According to MS2, TaNbO (P4mm) (remark: doubtful: it includes the strain energy of another functional's geometry) has an energy of formation of -1.10 eV/atom.

At the rev-vdW-DF2 level, GeTiSe3 (R-3) shows an energy of formation of -0.69 eV/atom.

According to r2SCAN, Nb₂Ir₂GaBi (I4̄2d) has an energy of formation of -0.48 eV/atom.

According to r2SCAN, Ti₂Co₃Cu (R3̄m) (remark: doubtful) has an energy of formation of -0.19 eV/atom.

At the LDA level, Cs3AsS4 (I-43m) shows an energy of formation of -0.93 eV/atom.

According to HSE06, MgCrIn₄Se₈ (R3m) (remark: doubtful: it includes the strain energy of another functional's geometry) has an energy of formation of -0.74 eV/atom.

According to PBEsol, TiMnRh₂ (P4/mmm) (remark: not the ground state) has an energy of formation of -0.51 eV/atom.

At the r2SCAN level, Ni₆Al₅Si (Cmmm) shows an energy of formation of -0.64 eV/atom.

According to PET-MAD-S 1.6 (machine-learned potential), RbKPb₂As₂ (P3m1) has an energy of formation of -0.49 eV/atom.

According to PBEsol, Pb₃ZnSnS₅ (R3m) has an energy of formation of -0.49 eV/atom.

At the PBEsol level, CuCo4NiGa2 (R-3m) shows an energy of formation of -0.10 eV/atom.

At the HSE06 level, In₄Ga₂Sb₃As₃ (P4̄m2) (remark: doubtful: it includes the strain energy of another functional's geometry) shows an energy of formation of -0.27 eV/atom.

At the HSE06+D3(BJ) level, WReS₂Te₂ (P3̄m1) (remark: doubtful: it includes the strain energy of another functional's geometry) shows an energy of formation of -0.34 eV/atom.

At the HSE06 level, SrTaNO₂ (Ima2) shows an energy of formation of -2.52 eV/atom.

According to SevenNet-0 (machine-learned potential), ScTiRu₆B (P4₂/mmc) has an energy of formation of -0.33 eV/atom.

At the MS1 level, NaScTe2 (R-3m) shows an energy of formation of -1.29 eV/atom.

At the SOGGA level, Ti₄MnSe₈ (C2/m) (remark: doubtful: it includes the strain energy of another functional's geometry) shows an energy of formation of -1.08 eV/atom.

According to RPA@r2SCAN, LiZn₂GaO₄ (I4̄2m) (remark: doubtful: it includes the strain energy of another functional's geometry) has an energy of formation of -1.99 eV/atom.

At the PET-OMAD-S (machine-learned potential) level, Cd₂SnSiP₄ (I4̄) shows an energy of formation of -0.14 eV/atom.

According to rVV10, C₃Br₅AuClN (P2₁/m) has an energy of formation of 0.02 eV/atom.

According to MACE-MPA-0 (machine-learned potential), TiNbNiSi₃ (Amm2) has an energy of formation of -0.47 eV/atom.

According to r2SCAN, Zr2IrCo3 (R-3m) has an energy of formation of -0.37 eV/atom.

According to mBEEF, Bi₂In₂Se₃Te₃ (R3m) (remark: doubtful: it includes the strain energy of another functional's geometry) has an energy of formation of -0.30 eV/atom.

At the PET-OMat-S (machine-learned potential) level, Ag₄Au₅Zn (P2/m) shows an energy of formation of -0.11 eV/atom.